Compound & Symmetry & Case & Functional & Result \\
\hline
Y2Ni3ZnGe4 & P-4m2 & at 12 GPa & DFT-LDA & density of electronic states g(E) within roughly 0.2 eV on either side of the Fermi level 0.334 states/eV per atom \\
C12H14N4O2 & P21/c & at 6 GPa & r2SCANh & calculated energy band gap 3.88 eV \\